Calculated properties

- (101)-oriented α-cristobalite SiO2 with 4.9 × 10¹⁴ surface OCH3 groups/cm², O atom (in HO2; bonded to H and O; donating an H bond to O) of reacted O2 (turned into HO2 (with H from the slab, on C)), coverage 0.61 per nm²: r2SCAN ΔSCF on r2SCAN+rVV10 geometries (remark: its lab check passed, but had no case like this; other products may be lower; less sure, as electrons probably drifted into a level that the hole pulls down) E_B(O 1s) (adsorbate-free surface E_vac = 0, calibrated to one experimental line) 538.20 eV, O 1s CLS relative to the substrate component 1.35 eV, relaxation contribution to the O 1s chemical shift with respect to the substrate peak 0.09 eV